First-principles data

According to r²SCAN+rVV10, Mn_Co in CoPdP (P4/nmm) (1 in 8) has a substitution energy E_sub of 0.5 eV.
At the DFT-PBEsol level, the (110) surface of MoIr3Al2 (P4/mmm) (12.2 Å film) shows an E_vac − EF of 4.9 eV.
According to SCAN+rVV10, neutral O_i in Ti4NiAgAl6 (Imm2) (24-atom cell) has a density of electronic states g(E) within roughly 0.4 eV on either side of the Fermi level of 0.545 states/eV per atom.
At the DFT-HSE06 level, the (100) facet of MgCd2S3 (Cmc21) (12.2 Å film) shows a calculated lowest direct band-gap energy E_dir of 3.220 eV.
At the DFT-r2SCAN level, the (10-10) facet of Zr2NiP2 (P63/mmc) (9.7 Å film) shows a γ_surf of 2.2 J/m².
According to TASK, the (0001) facet of Nb4W3 (R-3m) (13.0 Å film) has an E_vac − EF of 3.7 eV.
According to DFT-r2SCAN, O_C in YCoC (P42/mmc) (1 in 8) has a substitution energy E_sub of -4.0 eV.
According to PET-MAD-S 1.6 (machine-learned potential), Hf substituting for Zr in ZrTiTa2N4 (Pmm2) (under -1% of biaxial strain in the (001) plane (on the ordered crystal's own axes), 1 in 4) has a substitution energy E_sub of -0.1 eV.